Computed values

1. monoclinic Br2 Cl1 I3 Rb2 Zr1 in Cm, No. 8: HSE06 V/N 40.9 Å3/atom